With r2SCAN, we obtain for C-doped AlSb (F-43m, 5.4×10²⁰ cm⁻³, 3.12% of Al sites substituted) (periodic array of neutral dopants, at the undoped r2SCAN+rVV10 lattice, no spin-orbit coupling) (remark: not checked against measurements) a calculated energy gap of the pure host crystal of 1.469 eV.
With LAK on r2SCAN geometries, we obtain for Nb-doped MgZnO₂ (Pmc2₁), 6.25% Nb_Zn, 1.3×10²¹ cm⁻³ (ordered alloy, periodic array of neutral dopants, at the undoped r2SCAN lattice, no spin-orbit coupling) (remark: not checked against measurements) a calculated energy gap of the pure host crystal of 2.852 eV.